| Formula | System | Theory | Remark | Result |
|---|---|---|---|---|
| a-InGaZnO (In:Ga:Zn = 3:1:1) | 14 Zn atoms, defect-free, melt-quenched sample 5 | LAK on r2SCAN geometries | such values missed their lab check; a learned potential made the glass | mean size of the quadrupole coupling C_Q of ⁶⁷Zn (over all) 25.1 MHz; mean size of the quadrupole coupling C_Q of ⁶⁷Zn (over the 12 bonded to 4 O) 20.6 MHz |
| amorphous In-Ga-Zn oxide (In:Ga:Zn = 5:1:3) | 24 Zn atoms, defect-free, quenched sample 5 | LAK on r2SCAN geometries | such values missed their lab check; a learned potential made the glass | mean size of the quadrupole coupling C_Q of ⁶⁷Zn (over all) 20.5 MHz; mean size of the quadrupole coupling C_Q of ⁶⁷Zn (over the 17 bonded to 4 O) 21.3 MHz; mean size of the quadrupole coupling C_Q of ⁶⁷Zn (over the 7 bonded to 5 O) 18.6 MHz |
| a-InGaZnO (In:Ga:Zn = 5:1:6) | defect-free | r²SCAN | such values missed their lab check; a learned potential made the glass | mean size of the quadrupole coupling C_Q of ⁶⁷Zn (highest of 7 quenched samples) 21.8 MHz; scatter (1σ) of the mean size of the quadrupole coupling C_Q of ⁶⁷Zn (over 7 quenched samples) 0.6 MHz; mean size of the quadrupole coupling C_Q of ⁷¹Ga (mean over 7 quenched samples) 16.4 MHz; mean size of the quadrupole coupling C_Q of ⁷¹Ga (lowest of 7 quenched samples) 12.6 MHz; mean size of the quadrupole coupling C_Q of ⁷¹Ga (highest of 7 quenched samples) 18.5 MHz; scatter (1σ) of the mean size of the quadrupole coupling C_Q of ⁷¹Ga (over 7 quenched samples) 2.1 MHz |
| amorphous In-Ga-Zn oxide (In:Ga:Zn = 1:4:1) | 12 Zn atoms, defect-free, quenched sample 5 | r2SCAN with semicore states | such values missed their lab check; a learned potential made the glass | mean size of the quadrupole coupling C_Q of ⁶⁷Zn (over all) 24.0 MHz; mean size of the quadrupole coupling C_Q of ⁶⁷Zn (over the 7 bonded to 4 O) 26.9 MHz; mean size of the quadrupole coupling C_Q of ⁶⁷Zn (over the 5 bonded to 5 O) 19.9 MHz |